Task: estimate the TASK result for Al substituting for Zn near the a-HfO2/a-InGaZn4O7 interface (0.1 Å deep in a-InGaZn4O7, measured from interface 1) (remark: one site in one model; shallow levels aren't counted).
Answer: thermodynamically stable charge state for all Fermi levels in the gap of amorphous InGaZn4O7 1 e